Simulation summary

| formula | symmetry | method | result | measured |
|---|---|---|---|---|
| fcc niobium dihydride | - | DFT (r2SCAN) | density 6.71 g/cm³; energy above competing phases -31 meV/atom; cohesive energy 3.97 eV/atom; states at Fermi level 0.31 per eV per atom | cohesive energy 4.13 eV per atom |
| NaAl2F7 | Imma, No. 74 | DFT (r2SCAN) | formation energy -3.67 eV/atom | - |
| CsHfF5 | P4/mmm, No. 123 | DFT (r2SCAN) | theoretical band gap 7.42 eV | - |
| Fe4BeSi5 | C2/m, No. 12 | DFT (r2SCAN) | theoretical band gap 0.00 eV | - |
| TlCu2GaSe4 | I-42m, No. 121 | hybrid DFT (HSE06) | theoretical band gap 0.28 eV | - |
| caesium perrhenate (CsReO4) | I41/a, No. 88 | DFT (r2SCAN) | density 4.95 g/cm³; cohesive energy 5.32 eV/atom | CsReO4 (orthorhombic H0_4, Pnma): density 4.99 g/cm³ |
| AgCoF4 | Cmmm, No. 65 | r²SCAN+U fit to orders, Monte Carlo | Néel temperature by the fit to orders 50 K | - |
| BaOsNbO6 | P312, No. 149 | hybrid DFT (HSE06) | theoretical band gap 2.69 eV | - |
| BaGdMo2O6 | P21, No. 4 | r²SCAN+U | net magnetic moment 0.60 μB/atom | - |
| YCuGa | Pnma, No. 62 | DFT (r2SCAN) | bulk modulus 88 GPa | - |
| thorium tellurite (Th(TeO3)2) | P21/c, No. 14 | DFT (r2SCAN) | net magnetic moment 0.00 μB/atom | - |
| NaMnF4 | C2/c | r²SCAN+U+rVV10 | formation energy -2.88 eV/atom | - |
| sodium acid fluoride (NaHF2) | R-3m, No. 166 | hybrid DFT (HSE06) | theoretical least direct gap 9.08 eV; density 2.14 g/cm³; energy above competing phases -34 meV/atom | density 2.14 g/cm³ |
| MnSn2F6 | P42/m, No. 84 | r²SCAN+U | density 3.30 g/cm³; energy above competing phases 67 meV/atom | - |
| chalcopyrite zinc silicon diphosphide | I-42d, No. 122 | DFT (PBE) | formation energy -0.34 eV/atom | formation enthalpy -123.9 kJ/mol |
| Sc2PtSn | Pmn21, No. 31 | DFT (r2SCAN) | density 7.96 g/cm³; energy above competing phases 58 meV/atom; cohesive energy 5.24 eV/atom; states at Fermi level 0.21 per eV per atom | - |